Within DFT (PBEsol), Na2OsBr6 in Fm-3m is found to have a density of 4.699 g/cm³, a mean nearest-neighbour distance of 2.705 Å, a lattice parameter a of 10.04 Å and an average of the 12 shortest interatomic distances from the Na site of 3.550 Å.
YAlN2 in P3m1 was studied in DFT (PBE), where its density equals 4.133 g/cm³, its mean nearest-neighbour distance equals 1.991 Å, its lattice parameter a equals 3.485 Å, its lattice parameter c equals 5.496 Å and its average of the 4 shortest interatomic distances from the Y site equals 2.206 Å.
Within DFT (PBE), half-Heusler TaFeSb (-3% [110] uniaxial strain) is found to have a density of 11.41 g/cm³, a mean nearest-neighbour distance of 2.536 Å, a d_min(Ta–first shell) of 2.528 Å, a distance from Ta to its farthest first-shell neighbor of 2.610 Å and an average Poisson strain of 0.969 %.
Zn4S3Te in Cm was studied in DFT (PBEsol), where its density equals 4.744 g/cm³, its mean nearest-neighbour distance equals 2.361 Å, its lattice parameter a equals 14.51 Å, its length of lattice vector b equals 3.917 Å, its lattice parameter c equals 6.754 Å and its interaxial angle β in the conventional cell equals 117.7 °.